DFT results

crystal	symmetry	system	method	remark	result
Mg4InSn5	P4/mmm	(001) surface, ending in In over Sn	r2SCAN	-	E_vac − EF 3.84 eV
CsTmZnTe₃	Cmcm, #63	magnesium atom occupying a thulium lattice site (Mg(Tm))	HSE06	further charges may be stable; 4f levels left out	charge-state transition level (+/−) referenced to the VBM 0.11 eV; charge-state transition level (+/−) under the CBM 1.98 eV